Calculated properties

According to DD-RSH-CAM, Zn on Ge's site in α-quartz GeO2 (P3121) (remark: the host's gap may be too wide) has a trap level E_t − E_v (-/2-) of 5.07 eV and a trap depth E_c − E_t (-/2-) of 3.60 eV.